Computed values

the reaction Ni(acac)2* → Ni(acac)* + acac* on Al/Ni-terminated NiAl(110) precovered with 3.0 C2H5 per nm², 1.64 nm² cell, acac: acetylacetonate by harmonic transition-state theory on rev-vdW-DF2 (remark: this method missed its lab check on clean surfaces' barriers; the path may rise further; only an estimate, as no saddle converged; may be too fast, as any rise to the separated fragments isn't counted) -> log₁₀ of the forward rate constant kf (s⁻¹) at 200 °C 8.2, log₁₀ of the forward rate constant kf (s⁻¹) at 300 °C 8.8, log₁₀ of the forward rate constant kf (s⁻¹) at 400 °C 9.2, log10 of the reactive sticking coefficient at 300 °C, neglecting site blocking by the layer 0.0
decomposition of adsorbed Mo(N(CH3)2)4 into Mo(CH3NCH2)(N(CH3)2)3* plus H* on molybdenum ((110) facet) preloaded with 9.1 NH per square nanometre, 1.75 nm² of surface per periodic cell by harmonic transition-state theory on r2SCAN+rVV10//rev-vdW-DF2 (remark: the same calculation in rev-vdW-DF2 missed its lab check on clean surfaces' barriers; the layer rearranges into a higher form than its reference, and a lower one may exist; the layer has a lower arrangement that the search missed; may be too fast, as any rise to the separated fragments isn't counted) -> log₁₀ of the forward rate constant kf (s⁻¹) at 200 °C 7.8, log₁₀ of the forward rate constant kf (s⁻¹) at 300 °C 8.6, log₁₀ of the forward rate constant kf (s⁻¹) at 400 °C 9.2
the reaction Si3H8* + F* → SiH3SiH2SiH2* + HF* on Si/Ti-terminated C54-TiSi2(131) (axes a < b < c) by harmonic transition-state theory on rev-vdW-DF2 (remark: this method missed its lab check on barriers; only an estimate, as no saddle converged; further bonds break past the saddle) -> log10(kf/s⁻¹) at 200 °C, per site at unit coverages -7.1, log10(kf/s⁻¹) at 300 °C, per site at unit coverages -3.5, log10(kf/s⁻¹) at 400 °C, per site at unit coverages -0.9
elementary step CH2CCH(CH2)O* + * → CH2CH(O)CCH* + H* on Rh(100) by harmonic transition-state theory on r2SCAN+rVV10//rev-vdW-DF2 (remark: the same calculation in rev-vdW-DF2 missed its lab check on barriers) -> log₁₀ of the forward rate constant kf (s⁻¹) at 200 °C 11.2, log₁₀ of the forward rate constant kf (s⁻¹) at 300 °C 11.5, log₁₀ of the forward rate constant kf (s⁻¹) at 400 °C 11.8, lg(k_rev/s⁻¹) at 300 °C, site-normalised, unit coverages 6.6